According to r2SCAN+rVV10, the (111) Sc3BiO surface (Pm-3m) has a specific surface energy of 0.78 J/m^2.
According to r²SCAN, the (112) LaAgTe2 surface (P21/c) (remark: perhaps lowered by a distortion) has a specific surface energy of 0.47 J/m^2.
According to r²SCAN, the (120) Cu2CdSiSeS3 surface (Pmn21) has a specific surface energy of 0.28 J/m^2.
At the r2SCAN+rVV10 level, the (11-22) KZnAs surface (P-6m2) shows a specific surface energy of 0.57 J/m^2.
At the r²SCAN level, the (21-30) surface of 2H-AgGaO2 (P63/mmc) shows a specific surface energy of 1.04 J/m^2.
At the r²SCAN level, the (211) surface of Sc2BiTe (Pbcm) shows a specific surface energy of 0.82 J/m^2.
At the r2SCAN+rVV10 level, the (001) surface of Na5AsS4Br2 (Amm2) shows a specific surface energy of 0.35 J/m^2.
According to r²SCAN, the (11-24) YAlTeO6 surface (P-31c) has a specific surface energy of 1.41 J/m^2.
At the r2SCAN+rVV10 level, the (503) Ag3Bi4O12 surface (Im-3) shows a specific surface energy of 1.07 J/m^2.
According to r²SCAN, the (120) Zr8O3N surface (P2/m) has a specific surface energy of 1.89 J/m^2.
According to r2SCAN+rVV10, the (101) CuHg2BSe4 surface (I-42m) has a specific surface energy of 0.40 J/m^2.
According to r²SCAN, the (01-12) Ba2Ga3Sn surface (P3m1) has a specific surface energy of 0.60 J/m^2.
At the r2SCAN+rVV10 level, the (001) Gd5S7 surface (C2/m) shows a specific surface energy of 0.79 J/m^2.
According to r²SCAN, the (110) Y2Ge3 surface (Immm) has a specific surface energy of 0.98 J/m^2.
At the r2SCAN+rVV10 level, the (111) Au3TiTe4 surface (P-43m) shows a specific surface energy of 0.49 J/m^2.
At the r2SCAN+rVV10 level, the (0001) HfTe2 surface (P-3m1) shows a specific surface energy of 0.17 J/m^2.
At the r2SCAN+rVV10 level, the (11-2) Rb4P2Se9 surface (C2/c) (remark: may be polar) shows a specific surface energy of 0.29 J/m^2.
At the r²SCAN level, the (111) LiLu4Ge4 surface (Pnma) shows a specific surface energy of 1.29 J/m^2.
According to r2SCAN+rVV10, the (100) Cu2InS3 surface (Fdd2) has a specific surface energy of 0.70 J/m^2.
According to r²SCAN, the (321) Hf4Os3Ir surface (Im-3m) has a specific surface energy of 2.57 J/m^2.
At the r²SCAN level, the (010) brownmillerite Sr2In2O5 surface (remark: may be polar) shows a specific surface energy of 1.63 J/m^2.
According to r²SCAN, the (001) Pt5GaP surface (P4/mmm) has a specific surface energy of 1.41 J/m^2.
According to r2SCAN+rVV10, the (11-23) Nb6MoRu surface (R-3m) has a specific surface energy of 3.08 J/m^2.
At the r²SCAN level, the (114) surface of Pd5Ag2Sb (I4/mmm) shows a specific surface energy of 1.14 J/m^2.
At the r2SCAN+rVV10 level, the (0001) Sr2AsBr surface (R-3m) (remark: may be polar) shows a specific surface energy of 0.83 J/m^2.
At the r²SCAN level, the (01-12) Cr2Mn3Ga surface (P-3m1) shows a specific surface energy of 1.49 J/m^2.
According to r²SCAN, the (0001) surface of Ti4V3 (R-3m) has a specific surface energy of 2.05 J/m^2.
At the r2SCAN+rVV10 level, the (10-13) C36 Laves phase MgNi2 surface shows a specific surface energy of 2.07 J/m^2.
At the GGA-PBEsol level, the (001) TbScTe surface (P4/nmm) shows a specific surface energy of 1.11 J/m^2.
At the r2SCAN+rVV10 level, the (103) surface of SrCdBiH (P4/nmm) (remark: may be polar) shows a specific surface energy of 0.67 J/m^2.
At the r²SCAN level, the (101) Hf4CN surface (I41md) shows a specific surface energy of 2.27 J/m^2.
According to r²SCAN, the (110) TaW3 surface (Immm) has a specific surface energy of 3.77 J/m^2.